W (110), bare, reaction C3H7Si* → C3H7* + Si* at a full inhibitor layer of trichloro(propyl)silane (bound by Si(nPr)Cl3 → SiC3H7* + 3 Cl*; 1.3 per nm²), supercell area of 1.48 nm²; transition-state theory on r2SCAN+rVV10 (remark: this method missed its lab check on layers' densities and losses; the products may lie far above their lowest places; with estimated vibrations); log10(k_rev/s⁻¹) at 250 °C 10.4